1. Ga7Te10 [R32]: DFT-r2SCAN shear modulus 16 GPa, Young's modulus 37 GPa
2. Pt2Al(013) slab [Pnma]: DFT-r2SCAN work function 5.14 eV
3. mercury(II) hydroxide fluoride (Hg(OH)F) [P212121]: r2SCAN+rVV10 bulk modulus 48 GPa
4. Cs3Sr2F7 [I4/mmm]: PBEsol, at the ground state's structure estimated depth of Ce³⁺'s 5d level below the conduction band 0.30 eV
5. NaSb [P21/c], (100) surface: r2SCAN+rVV10 surface energy 0.26 J/m2
6. CaNbO4 [P21/c]: r2SCAN+U, scaled to measurement energy of Mn²⁺'s emission from r2SCAN+U 1.56 eV
7. CdAsO2Cl [P21/m]: r2SCAN+rVV10 density 5.09 g/cm³, energy above competing phases 3 meV/atom, cohesive energy 3.62 eV/atom
8. TlCu4Se3 [P4/mmm]: r2SCAN+rVV10 elongation of the equilibrium shape 1, flatness of the equilibrium shape 1.41, mean surface energy of the equilibrium shape 0.43 J/m², formation energy of a 5 nm particle -0.165 eV per atom, sphericity of the equilibrium shape 0.90
9. ordered Mg0.5Zn0.5O [Pna21]: derived from a search for surface states (r2SCAN) (remark: may differ on a face or cut of like energy) share of the crystal's semilocal gap that the face keeps 84 %
10. Ba3Ti3O8 [C2/m]: DFT-HSE06 energy of formation -3.07 eV/atom
11. Sr2Cu2ZrSe5 [C2/m]: DFT-HSE06 computed least direct gap 0.83 eV, computed band gap with spin-orbit coupling 0.50 eV
12. Sb4As2Se3(001) slab [C2/m]: r2SCAN+rVV10 (remark: perhaps lowered by a distortion) surface energy 0.27 J/m2
13. CsSmZnTe3 [Cmcm]: DFT-HSE06 (remark: 4f levels left out) computed band gap 2.11 eV
14. orthorhombic strontium zirconate [Pnma]: DFT-PBEsol binding energy of a hydrogen-like donor 10.5 meV, orbital radius of a hydrogen-like donor 18.1 Å, static permittivity that screens a point charge 37.9
15. Ca2PN3 [Cmc21]: DFT-r2SCAN density 3.08 g/cm³, energy above competing phases 99 meV/atom, cohesive energy 4.88 eV/atom
16. alpha-dicobalt silicide, S(i) center: DFT-r2SCAN binding energy of one added S atom -3.44 eV, volume that one added S atom takes up 20.1 Å³, change of the cell's net moment with one S atom added -0.08 μB
17. RaHfO3(100) slab [Pm-3m]: DFT-r2SCAN surface energy 1.19 J/m2
18. VSe5(001) slab [P-1]: r2SCAN+rVV10 surface energy 0.19 J/m2
19. RhAu8 [I4/mmm]: r2SCAN+rVV10 net moment 0.00 μB/atom
20. Ca5Si2N6(110) slab [C2/c]: r2SCAN+rVV10 surface energy 1.34 J/m2
21. ThPt4Ga6 [P-6m2]: DFT-r2SCAN energy of the cheapest swap of two unlike atoms 1.05 eV
22. BiSc6Se3 [P21/m]: DFT-r2SCAN net moment 0.00 μB/atom
23. Sc3SbSe2 [C2/c]: r2SCAN+rVV10 elongation of the equilibrium shape 1, flatness of the equilibrium shape 1, mean surface energy of the equilibrium shape 0.631 J/m², formation energy of a 5 nm particle -1.462 eV per atom, sphericity of the equilibrium shape 0.81
24. KMgP [P4/nmm]: HSE06+D3 volume 23.2 Å³/atom